Calculated properties

crystal & symmetry & case & method & remark & result \\
\hline
ditantalum carbide & #164 & interstitial boron (B$_\text{i}$) diffusion, slowest direction, parallel to [001] & PBEsol + harmonic transition-state theory on rescaled r2SCAN geometries and vibrations & not checked against measurements; one saddle of the network is mostly a move of host atoms, with an assumed prefactor; a lower path may have been missed & base-10 logarithm of the diffusivity D (m²/s) at 100 °C -59.3; base-10 logarithm of the diffusivity D (m²/s) at 400 °C -35.5; base-10 logarithm of the diffusivity D (m²/s) at 800 °C -24.5; apparent activation energy of the diffusion coefficient at 400 °C 3.94 eV; base-10 logarithm of the Arrhenius prefactor for diffusion in m²/s at 400 °C -6.0 \\
MoO$_2$I$_2$ on Mo(110) with 3.6 preadsorbed C$_2$H$_5$ per nm² & - & slab cell with a surface area of 1.12 nm² & optB88-vdW//rev-vdW-DF2 & the same calculation in rev-vdW-DF2 missed its lab check on clean surfaces; it may split as it lands & ΔE$_{ads}$ relative to the clean surface (positive = weaker adsorption) 0.88 eV \\
otherwise hydrogen-terminated 4H-SiC(11$\bar{2}$0) surface & - & reaction SiH2Cl* + H* → SiH2* + HCl(g) (elimination from an adsorbed fragment; the group's Cl leaves with the other site's H) at two bonded surface atoms (Si-SiH2Cl and C-H), A$_{cell}$ = 1.07 nm² & transition-state theory on HSE06-D3(BJ)//r2SCAN+rVV10 with a CCSD(T) cluster correction & not checked against measurements; the reference surface relaxed to a lower form & decadic logarithm of the unimolecular rate constant in s⁻¹ for barrier crossing at 1100 °C -0.4; decadic logarithm of the unimolecular rate constant in s⁻¹ for barrier crossing at 1350 °C 1.7; decadic logarithm of the unimolecular rate constant in s⁻¹ for barrier crossing at 1600 °C 3.3 \\
bond scission in Zr(CH$_3$)$_2$* to give Zr(CH$_3$)* and CH$_3$* on ZrSi$_2$(021) with Si termination (axis convention c < a < b) & - & - & harmonic transition-state theory on rev-vdW-DF2 & this method missed its lab check on barriers; the barrier may be too low, as DFT didn't follow the whole path & log10(k$_f$/s⁻¹) at 200 °C 9.3; log10(k$_f$/s⁻¹) at 300 °C 9.9; log10(k$_f$/s⁻¹) at 400 °C 10.3; log10 of the backward rate constant in site⁻¹ s⁻¹ at 300 °C and unit coverages 3.9 \\
amorphous multicomponent oxide with In, Ga and Zn cations in a mole ratio of 3:2:1 & - & Ga atom (bonded to 5 O; 3.70 Å from the defect) at an O vacancy holding one H (charge +1; as H on metal; the missing O was bonded to 2 In, 1 Ga and 1 Zn; nearest metals Ga at 1.9 Å, Zn at 2.1 Å, In at 2.3 Å, In at 2.7 Å and In at 3.2 Å) & LAK on r2SCAN geometries & such values missed their lab check; a learned potential made the glass & ⁷¹Ga quadrupole coupling constant (C_Q) 26.5 MHz \\
second saddle point along the reaction path for Y–O bond rupture by HF in water-solvated Y(OH)$_2$(H$_2$O)-OY(OH)$_2$(H$_2$O) (cluster model for Y$_2$O$_3$) & - & 3 further explicit waters, etchant at 1 mol/L, a path on which the metal first binds the new group; at this point: Y-O breaks & B3LYP-D4/C-PCM & - & imaginary frequency magnitude 108 cm-1 \\
isolated TiO$_2$(110) slab of 4 cation planes built from the α-PbO$_2$-like Pbcn phase & - & indices for (a, b, c) = (4.5, 5.5, 4.9) Å, 3 H$_2$O(ads) per 35 Å² on each side & r2SCAN+rVV10 & not checked against measurements; some molecules are loosely bound and turn easily; sensitive to the arrangement of H & average bond distance in metal layer 1 counting from the face with the higher vacuum energy 1.939 Å; average bond distance in metal layer 2 counting from the face with the higher vacuum energy 1.941 Å; average bond distance in metal layer 3 counting from the face with the higher vacuum energy 1.941 Å; average bond distance in metal layer 4 counting from the face with the higher vacuum energy 1.937 Å \\
cleavage of the Ge–O bond by aqueous F⁻ in the GeH(SiH$_3$)$_2$-OH cluster model of SiGe & - & extra explicit waters: 3, etchant: 1 M, mechanism: associative & B3LYP-D4/C-PCM & this method missed its lab check; rough, as its top isn't a saddle & G(top) − G(bottom) at 25 °C for the two points that set the ωB97M-V barrier 87.3 kJ/mol \\
dissociation of WOF$_4$* into WF$_4$* and O* on the Si-terminated (112) surface of tetragonal WSi$_2$ precovered with 14.5 Si/nm² & - & slab cell with a surface area of 1.24 nm² & r2SCAN+rVV10//rev-vdW-DF2 & the same calculation in rev-vdW-DF2 missed its lab check on clean surfaces' barriers; an adsorbed state may be short-lived; the search may have missed a lower arrangement of the layer; only an estimate, as no saddle converged & activation energy (E$_a$) relative to the adsorbed reactant state 0.31 eV \\
cubic Sc2O3 & Ia-3 & interstitial Ni, with the pure elements as reservoirs & HSE06 & a lower state may be missing; a hybrid suits this metal reservoir poorly; not checked against measurements & formation energy E$_f$ of the defect with charge 0 for a Fermi level at the top of the valence band 3.69 eV \\
O_i point defect near the interface of a-HfO$_2$ on a-In$_2$O$_3$ & - & d = 2.3 Å from interface 2 into a-In$_2$O$_3$, first shell: 1 In / 1 O (charge +2), 3 In (charge -2) & HSE06 & one site in one model; the defect moves or rebonds away from this site; its depth differs with its charge & net magnetic moment (spin only) in charge state -1 1 Bohr magnetons; shortest bond length of the O atom, to In, charge state -1 2.096 Å; intrinsic atomic orbital (IAO) partial charge of O in charge state -1 -0.71 e; maximum on-site spin moment from Hirshfeld partitioning, on O, charge state -1 0.57 Bohr magnetons \\
reaction Ir(C2H4)2(Cp)* → Ir(C2H4)2* + (Cp)* on Ir(111) precovered with 5.6 CO per nm² & - & slab cell with a surface area of 1.61 nm² & harmonic transition-state theory on rev-vdW-DF2 & this method missed its lab check on clean surfaces' barriers; DFT didn't follow the whole path; may be too fast, as any rise to the separated fragments isn't counted & log10(k$_f$/s⁻¹) at 200 °C 3.3; log10(k$_f$/s⁻¹) at 300 °C 4.7; log10(k$_f$/s⁻¹) at 400 °C 5.7 \\
As diffusion in bulk fcc Rh & - & - & RPBE & the same calculation in r2SCAN missed its lab check & total activation energy for diffusion 2.55 eV \\
dizinc stannate & #91 & interstitial copper (Cu$_\text{i}$) & r2SCAN with HSE06 band edges & a lower state may be missing & ZPL energy for hole capture by the +1 charge state 1.76 eV \\
Nb & Im-3m & Ir migration by the interstitial mechanism & optB86b-vdW on r2SCAN geometries & not checked against measurements; activation energies built on it missed their lab check & migration energy for three-dimensional diffusion 0.07 eV \\
InGaZnO$_4$ in the amorphous phase & - & In atom (neighbours O at 2.07, 2.16, 2.18 and 2.31 Å; nearest metal Ga at 2.85 Å; 5.14 Å from the defect) with the most spin in its sphere at an O vacancy holding one H (charge 0; as H on metal; the missing O was bonded to 1 In, 1 Ga and 2 Zn; nearest metals Zn at 2.0 Å, Zn at 2.0 Å, Ga at 2.5 Å, In at 2.6 Å and Ga at 3.3 Å) & r2SCAN & a learned potential made the glass; this form is never the stable one in HSE06 & s-orbital spin population in the atom's PAW sphere 0.102 electrons; p component of the local spin magnetization in the PAW sphere 0.072 electrons; n$_d$↑ − n$_d$↓ in the atom's PAW sphere 0.009 electrons \\
the intermediate in the aqueous oxidation of the Si-H bond of SiH(GeH3)2-H (a cluster model of SiGe) by H2O2 with HF & - & 3 further explicit waters, etchant at 1 mol/L, its parts already together, multistep oxidation; at this point: adduct & ωB97M-V/SMD//B3LYP-D4 & - & Wiberg bond index of the Si–H bond to the leaving group 0.89; central Si atomic charge (IAO) 0.52 e; intrinsic atomic orbital (IAO) charge of the departing hydrogen -0.16 e; Wiberg bond order of the new Si–O bond 0.31 \\
hafnon (hafnium(IV) silicate) & - & vanadium at the hafnium position, charge -1, spin 1, about Cs symmetry, nucleus: O with 1 Si at 1.62 Å, 1 V at 2.16 Å and 1 Hf at 2.21 Å, 2.16 Å from the atom with the most spin & r2SCAN on HSE06 geometries & in a test radical the isotropic part was over 25% off the all-electron value & isotropic ¹⁷O HFCC -1.16 MHz; ¹⁷O anisotropic hfi parameter (A∥ − a)/2 0.61 MHz \\
zirconium(III) nitride & #225 & interstitial oxygen (O$_\text{i}$) diffusion, P_H$_2$O = P_H$_2$ = 1 bar, hypothetical dilute solution with compound formation suppressed & RPBE + harmonic transition-state theory on rescaled r2SCAN geometries and vibrations & not checked against measurements & log10 permeability in atoms/(m·s) at 100 °C -36.1; log10 permeability in atoms/(m·s) at 400 °C -10.8; log10 permeability in atoms/(m·s) at 800 °C 1.1 \\
amorphous multicomponent oxide with In, Ga and Zn cations in a mole ratio of 2:2:1 & - & O atom (of a hydroxyl; neighbours Ga at 1.86 Å (which has 4 O), In at 2.09 Å (6 O); H at 1.034 Å; 1.03 Å from the defect) at interstitial H (charge +1; as a hydroxyl; nearest metals Ga at 2.5 Å, Ga at 2.5 Å, In at 2.6 Å, Ga at 2.7 Å and In at 3.1 Å) & r2SCAN with a full core hole & such values missed their lab check; a learned potential made the glass & ΔE$_{onset}$ (O K-edge XAS, relative to the same atom without the defect) 1.51 eV; O K-edge XAS spectral centroid relative to that of the same atom in the absence of the defect 1.12 eV \\
hydroxylated rutile SnO$_2$(110) slab, 4.7 terminal OH and 4.7 μ-OH per nm² & - & N atom (in C4H12N2Sn; bonded to 2 C and Sn; accepting an H bond from O) of the adsorbed product of the step O-H* + O-Sn(NMe2)3* → (O)2Sn(NMe2)2* + HNMe2 (earlier: Sn(NMe2)4 binds at O-H and loses NMe2 as HNMe2), at a coverage of 0.78/nm² & PBEsol ΔSCF on r2SCAN+rVV10 geometries & its lab check passed, but had no case like this; the product may have lower forms & N 1s binding energy (referenced to the vacuum level of the adsorbate-free surface, calibrated to one measured line) 404.24 eV \\
amorphous multicomponent oxide with In, Ga and Zn cations in a mole ratio of 1:2:1 & - & O atom (bonded to 1 In, 1 Ga and 1 Zn at 1.81 to 2.14 Å), no defects, quench #7 & LAK on r2SCAN geometries & such values missed their lab check; a learned potential made the glass & oxygen-17 quadrupolar coupling C_Q 4.90 MHz \\
gas-phase oxidative addition NbHCp2 + H2 → NbH3Cp2 & - & - & collision theory for hard spheres 5 Å across & not checked against measurements; no saddle was found, and the real rate may be far lower; the pair may lose H2 instead; needs a change of spin, so may be far slower; may be far slower at low pressure & log10 of the upper limit to the high-pressure rate constant (cm³ molecule⁻¹ s⁻¹) for the singlet pathway at 100 °C -8.8; log10 of the upper limit to the high-pressure rate constant (cm³ molecule⁻¹ s⁻¹) for the singlet pathway at 200 °C -8.8; log10 of the upper limit to the high-pressure rate constant (cm³ molecule⁻¹ s⁻¹) for the singlet pathway at 300 °C -8.7; log10 of the upper limit to the high-pressure rate constant (cm³ molecule⁻¹ s⁻¹) for the singlet pathway at 400 °C -8.7 \\
monoclinic hafnium dioxide & - & aluminum–aluminum defect pair (AlHf–AlHf), most stable configuration of each charge state & HSE06 & not checked against measurements & change in defect formation energy at -1.5% volumetric strain under hydrostatic deformation, charge state 0 -172 meV; change in defect formation energy at +1.5% volumetric strain under hydrostatic deformation, charge state 0 148 meV; formation energy at -2% (001) biaxial strain relative to the unstrained crystal, q = 0 -863 meV; formation energy at +2% (001) biaxial strain relative to the unstrained crystal, q = 0 542 meV; formation energy change ΔE$_{form}$ of the defect in charge state 0 (uniaxial stress ∥ [100], -1% strain) -82 meV; formation energy change ΔE$_{form}$ of the defect in charge state 0 (uniaxial stress ∥ [100], +1% strain) 75 meV \\
alpha-aluminium oxide & - & sodium at the aluminum position (NaAl), charge -1, spin 1/2, about C1 symmetry, nucleus: Al with 6 O at 1.78 to 2.03 Å, 1.96 Å from the atom with the most spin & DD-PBE0 on HSE06 geometries & the isotropic part lacks core polarization & isotropic ²⁷Al HFCC -15.8 MHz; b(²⁷Al) = (A$_∥$ − A$_{iso}$)/2 0.92 MHz \\
amorphous indium-gallium oxide (1:2 In:Ga) & - & O atom (bonded to 3 Ga; 2.59 Å from the defect) at an O vacancy with one H 3.4 Å away (charge +1; as H on metal; the missing O was bonded to 1 In and 3 Ga; the metals nearest to the vacant site are Ga at 1.8 Å, Ga at 2.0 Å, Ga at 2.2 Å, In at 2.7 Å and Ga at 3.3 Å) & LAK on r2SCAN geometries & such values missed their lab check; a learned potential made the glass; the sign means little, as η is near 1 & oxygen-17 quadrupolar coupling C_Q -4.03 MHz \\
gaseous i-C3F7I & - & name: heptafluoro-2-iodopropane & binary-encounter-Bethe (BEB) theory on Hartree-Fock orbitals with an ωB97M-V threshold & this method missed its lab check & peak total electron-impact ionisation cross-section 14.4 Å² \\
gaseous SiS & - & name: silicon monosulfide & binary-encounter-Bethe (BEB) theory on G0W0 levels//ωB97X-D3(BJ) & not checked against measurements & total electron-impact ionization cross section Q$_{ion}$(100 eV) 6.85 Å²; total electron-impact ionization cross section Q$_{ion}$(200 eV) 4.94 Å²; total electron-impact ionization cross section Q$_{ion}$(500 eV) 2.69 Å²; total electron-impact ionization cross section Q$_{ion}$(1000 eV) 1.58 Å² \\
Y interstitial in hydrogenated amorphous silicon carbonitride (a-SiCN:H, 21 at.% H) & - & charge state 0, averaged over the lowest-energy site in each cell & r2SCAN & not checked against measurements; the glass is a bond-switching model; the guest binds to a flaw of the glass in some cells; the glass settled further in some cells & insertion energy relative to bulk Y -1.67 eV; solution energy (atomic Y reference) -5.78 eV \\
O adsorbed at 3.1 per nm² on Ge(100)-(2×1) with one Cl terminating each dimer atom & - & removal of one surface atom as GeO(g), 1.28 nm² slab cell & HSE06//r2SCAN+rVV10 & not checked against measurements; a rebuilt layer, which a real surface needn't reach; an upper bound & E$_{rem}$, lowest value among the sites found, any ligands sourced from the surface 3.10 eV \\
ZrO$_2$ in the tetragonal P42/nmc structure with Y replacing 6.25% of the cations and Cl replacing 3.12% of the anions & - & cell and ions relaxed to zero stress, single Zr$_{30}$Y$_2$O$_{62}$Cl$_2$ SQS cell & r2SCAN+rVV10 & not checked against measurements & min(a$_{pc}$, b$_{pc}$, c$_{pc}$) 5.136 Å; b$_{pc}$ (a$_{pc}$ ≤ b$_{pc}$ ≤ c$_{pc}$) 5.154 Å; longest pseudocubic lattice parameter 5.273 Å \\
bare (10$\bar{1}$0)-oriented β-Si$_3$N$_4$ surface & - & surface Si atom (bonded to 3 N, and to C of the adsorbate; 0.3 Å above the adsorbate-free surface's top heavy atom) beside reacted aniline (split into C6H6N (on Si) and H (on N)), at a coverage of 0.76/nm² & HSE06 ΔSCF on r2SCAN+rVV10 geometries & its lab check passed, but had no case like this; other products may be lower & Si 2p3/2 binding energy (referenced to the vacuum level of the adsorbate-free surface, calibrated to one measured line) 108.01 eV; Si 2p3/2 binding energy shift relative to the substrate peak 0.58 eV \\